First-principles data

formula  symmetry  case  method  result  lab value
TiTa₂  Fd3̄m, cubic  constrained to the HfTa₂ lattice  WC  density of states within about 0.2 eV of the Fermi level 1.947 states/eV per atom; spin polarisation near the Fermi level -32.93 %; largest spin moment on one atom 0.607 μB  -
InB3N2P2  Cm  -  revPBE+D3(BJ)  density of states within about 0.2 eV of the Fermi level 0.152 states/eV per atom  -
BaNb₃O₆  R3m, rhombohedral  uniaxial strain ε = +0.5% along [0001]  DFT (PBEsol)  density of states within about 0.2 eV of the Fermi level 0.357 states/eV per atom; energy relative to the unstrained cell 0.386 meV/atom; uniaxial stress, positive in tension 1.786 GPa  -
AlCu  Pm3̄m, cubic  starting prototype: CsCl  DFT (PBEsol)  density of states within about 0.2 eV of the Fermi level 0.322 states/eV per atom; mean Fermi velocity 8.945 10⁵ m/s  -
ordered Au₃Sn₀.₅Ge₀.₅  Pmm2, orthorhombic  biaxially strained by -2.4% in the (001) plane, cell otherwise fixed  DFT (PBEsol)  density of states within about 0.2 eV of the Fermi level 0.279 states/eV per atom; mean in-plane stress, positive in tension -7.621 GPa  -
Cu₂Ru₂AsSb  P4mm, tetragonal  -  DFT (PBEsol)  density of states within about 0.2 eV of the Fermi level 0.396 states/eV per atom  -
ordered CdSe₀.₅Te₀.₅  R3̄m, rhombohedral  -  DFT (LDA)  density of states within about 0.2 eV of the Fermi level 0.350 states/eV per atom; mean Fermi velocity 4.718 10⁵ m/s  -
RbCu4S3  P4/mmm  -  DFT (PBEsol)  density of states within about 0.2 eV of the Fermi level 0.458 states/eV per atom  -
Mo₃Sb₂  R3̄m, rhombohedral  -  DFT (PBE)  density of states within about 0.2 eV of the Fermi level 0.766 states/eV per atom  -
ZrN  P6₃/mmc, hexagonal  uniaxial strain ε = +0.5% along [0001]  rev-vdW-DF2  density of states within about 0.2 eV of the Fermi level 0.276 states/eV per atom; energy relative to the unstrained cell 0.504 meV/atom; uniaxial stress, positive in tension 2.359 GPa  -
CoCu₂Al₆  I4/mmm, tetragonal  at 3 gigapascals  DFT (LDA)  density of states within about 0.2 eV of the Fermi level 0.399 states/eV per atom  -
TiVGe₂Si₂  F222, orthorhombic  -  DFT (r2SCAN)  density of states within about 0.2 eV of the Fermi level 0.338 states/eV per atom  -
SnTiC₂  R3̄m, rhombohedral  -  PBE+SOC  density of states within about 0.2 eV of the Fermi level 0.205 states/eV per atom; mean Fermi velocity 5.024 10⁵ m/s  -
α-Sn  -  -  BLYP  density of states within about 0.2 eV of the Fermi level 0.129 states/eV per atom; shear modulus (Hill average) 17.34 GPa; Young's modulus (Hill average) 43.05 GPa; elastic constant C44 21.56 GPa; transverse speed of sound in a polycrystal 1.875 km/s; elastic Debye temperature 181.1 K  C44 = 36.2 GPa (semiconducting form), Debye temperature = 210 K (gray); Sn (I41/amd): shear modulus = 18 GPa (cast), transverse speed of sound = 1740 m/s; Sn (tetragonal (white tin), I41/amd): Young's modulus = 53 GPa
TiMoN2  R-3m  -  DFT (r2SCAN)  density of states within about 0.2 eV of the Fermi level 0.527 states/eV per atom; mean Fermi velocity 5.424 10⁵ m/s  -
PdNiSi2  Pmc21  -  DFT (r2SCAN)  density of states within about 0.2 eV of the Fermi level 0.236 states/eV per atom  -